Simulation summary

1. SrAl2Si2 (space group P-3m1), at 2 GPa: DFT-r2SCAN calculated band gap 0.00 eV
2. BaCaZr2O6 (space group Amm2): DFT-HSE06 calculated band gap 4.96 eV
3. InGa2Bi3 (space group P3m1): DFT-r2SCAN calculated band gap 0.00 eV
4. InAlPAs (space group R3m), -1% biaxial strain in the (0001) plane: AM05 calculated band gap 0.75 eV